Computed values

crystal  space group  functional  shear modulus μ [GPa]  Young's modulus (Y) [GPa]
Hf2TiIr3Bi2Sb  I-4m2, #119  DFT (r2SCAN)  65  172